monoclinic CaZnP (C2/m, monoclinic), (001) face, thickness t = 12.5 Å | PBEsol | electron affinity 2.17 eV
LaSc2Ni (P4/mmm), (110) surface, 4.6 Å film | r2SCAN | surface energy 0.96 J/m²
tetragonal Ta2VSi2 (P4/mbm, tetragonal) | PBEsol+SOC | density of states within about 0.4 eV of the Fermi level 0.647 states/eV per atom
orthorhombic Y4AlS3 (Cmmm, orthorhombic), point defect Cd(Al), substituted fraction x = 1/4 | PBEsol | substitution energy 0.25 eV
tetragonal TiPd3 (I4/mmm, tetragonal), (100) face, thickness t = 7.7 Å | r2SCAN | surface energy 2.00 J/m²
NaNiSO4F (C2/c), Li substituting for Na, 1 in 4 | HSE06 (remark: not the ground state) | calculated widest gap near the Fermi level 5.394 eV | calculated gap between filled and empty levels 5.394 eV | net spin moment of the cell 8 μB | largest spin moment on one atom 1.785 μB
trigonal SiSb4Te7 (P-3m1, trigonal), point defect P(Te) (site 4 of 4), substituted fraction x = 1/28 | r²SCAN+rVV10 | lattice constant a 4.220 Å | lattice constant c 23.93 Å | mean distance from the doped site to its 6 nearest neighbours 2.796 Å | change in volume per atom -1.944 %
monoclinic CaPtGe (P2_1/c, monoclinic), (001) face, thickness t = 3.5 Å | PBEsol | surface energy 1.29 J/m²
Ca2Cu3O5 (Cmmm), (100) surface, 3.8 Å film | HISS | calculated band gap 0.00 eV
monoclinic GeSH2 (Cm, monoclinic), point defect Si(Ge), substituted fraction x = 1/9 | LDA | calculated widest gap near the Fermi level 1.920 eV | calculated gap between filled and empty levels 1.920 eV
PdCo2Ge2 (P4/mbm), (100) surface, 10.2 Å film | LDA | work function 4.86 eV
LaCoPoO6 (P312) | r2SCAN | mean electron mass 1.13 electron masses
trigonal Y3PTe2 (P-3m1, trigonal), (10-10) face, thickness t = 3.6 Å | AM05 | work function 3.75 eV
hexagonal FeAl6Si2 (P-62m, hexagonal), (10-10) face, thickness t = 5.8 Å | PBEsol+SOC | work function 4.22 eV
tetragonal Cu2MnSiS4 (I-42m, tetragonal) | PBEsol | elastic Debye temperature 347.9 K
tetragonal Fe5Pt2PdNi2 (P4/mmm, tetragonal) | WC | density of states within about 0.4 eV of the Fermi level 0.817 states/eV per atom | spin polarisation near the Fermi level -56.17 % | largest spin moment on one atom 2.893 μB